Simulation summary

We ran GGA-PBEsol on a silicon substitutional in epsilon-iron (1-in-36 replacement) (remark: doubtful) and found that its electronic density of states near the Fermi level (within about 0.4 eV) is 1.217 states/eV per atom, its spin polarization ratio near the Fermi energy is 0.57 % and its maximum atom-resolved spin moment is 0.909 μ_B.
We ran HSE on NaLi3Au4Br8 [R-3m, no. 166] and found that its effective mass of electrons is 0.41 mₑ.
We ran GGA-PBEsol on CaMg3Cu3 [P6_3/m, no. 176] and found that its incompressibility is 42 GPa.
We ran HSE on the (100) surface of FePtNi2 [I4/mmm, no. 139] (7.3 Å thick) (remark: doubtful: the cells may be in different spin or electronic states, so their differences needn't come from the stated change) and found that its net spin moment is 1.4 μB per atom.
We ran HSEsol on an isolated sheet of Mg2CoBr6 [P-31m, no. 162] (thickness 1 layer) and found that its maximum atom-resolved spin moment is 2.649 μ_B.
We ran HSE on a neutral selenium-on-sulfur antisite defect (next to 2 Mo and 1 Nb) in NbMoS2Se2 [P-1, no. 2] (24-atom simulation cell) and found that its electronic density of states near the Fermi level (within about 0.4 eV) is 0.353 states/eV per atom.
When WCo2Pt [I-4m2, no. 119] is calculated with r²SCAN, the mean atomic volume is 13 Å³ per atom.
When an isolated sheet of InGeTe [R-3m, no. 166] (2 layers thick) is calculated with HSE06+D3(BJ), the electron affinity χ is 4.8 eV.
We ran GGA-PBEsol on a neutral Mn vacancy in MnWO4 [Cmcm] (36-atom cell) (remark: not the ground state) and found that its total spin magnetic moment of the cell is 23 μ_B and its maximum atom-resolved spin moment is 3.914 μ_B.
We ran HSEsol on Ba3Sc2TaO9 [P-3m1, no. 164] and found that its electronic density of states near the Fermi level (within about 0.4 eV) is 0.433 states/eV per atom.
We ran r²SCAN on Au2SiSb5Se6 [P1, no. 1] (dopants on nearby sites) (remark: doubtful: it includes the strain energy of another functional's geometry) and found that its defect–defect interaction energy (negative if attractive) is -0.054 eV.
When Sr5Au4Ge [P4/mmm, no. 123] is calculated with r2SCAN+D3(BJ), the electronic density of states near the Fermi level (within about 0.4 eV) is 0.538 states/eV per atom.
When yttrium-site cadmium in y-yttrium pyrosilicate (1-in-8 replacement) is calculated with GAM, the total spin magnetic moment of the cell is 1 μ_B and the maximum atom-resolved spin moment is 0.218 μ_B.
When a neutral rhodium-on-aluminum antisite defect in Ca2RhAl3 [R-3m, no. 166] (24-atom simulation cell) is calculated with HISS, the electronic density of states near the Fermi level (within about 0.4 eV) is 0.408 states/eV per atom.
When the (110) surface of B19 MoPt (8.1 Å thick) is calculated with LDA, the calculated band gap is 0.0 eV.
We ran GGA-PBEsol on the (010) surface of Sr2IrGe [Amm2, no. 38] (11.8 Å thick) and found that its surface energy per unit area is 0.8 J m-2.